DFT results

crystal & case & theory & shortest adsorbate–surface Cl–Mo distance [Å] & shortest adsorbate–surface Hf–O distance [Å] & largest Δd(Hf-Cl) on adsorption [Å] & largest Δd(Hf-C) on adsorption [Å] \\
\hline
HfCp2Cl2 adsorbed on Mo(110), with half a layer of O in threefold hollows (2×1) & coverage 0.89 per nm², intact & r2SCAN+rVV10 & 2.62 & 2.15 & 0.387 & 0.063 \\